{"formula": "cubic Ti7VN8", "sg": "Fm-3m", "xc": "r2SCAN", "Re ε_r at 633 nm wavelength": -11, "ε_2 at 633 nm": 6.3}
{"formula": "orthorhombic Y3Si4", "sg": "Cmcm", "xc": "r2SCAN", "Re ε_r at 633 nm wavelength": 0.32, "ε_2 at 633 nm": 22}
{"formula": "tetragonal Hf4AgIn5", "sg": "P4/mmm", "xc": "r2SCAN", "Re ε_r at 633 nm wavelength": 4.0, "ε_2 at 633 nm": 22}
{"formula": "tetragonal Y2CuAl7", "sg": "P4mm", "xc": "r2SCAN", "Re ε_r at 633 nm wavelength": -1.8, "ε_2 at 633 nm": 31}